Crystal; Space group; Case; Functional; Remark; Theoretical VBM–CBM gap [eV]
SrCr2O5; P21/m; on the lattice of SrV2O5; hybrid DFT (HSE06); doubtful; 1.85